Q: What does r2SCAN+rVV10 give for antipolar orthorhombic (Pbca) Hf0.5Zr0.5O2 with Ga on 6.25% of the cation sites and compensating vacancies on 1.56% of the O sites (clamped to the polar phase's (001) plane at +3% biaxial strain, in its own lowest orientation, one quasi-random Hf15Zr15Ga2O63 cell)?
A: The volume per cation site is 34.14 Å³ and the mean in-plane stress (positive if tensile) is 10.8 GPa.